r2SCAN meta-GGA run on CuHgAl4 (P4/mmm) (remark: doubtful: the cell and its end members may not have kept one structure) finished: excess enthalpy over a mechanical mixture of Fm-3m HgAl2 and Fm-3m CuAl2 = -10.13 meV atom⁻¹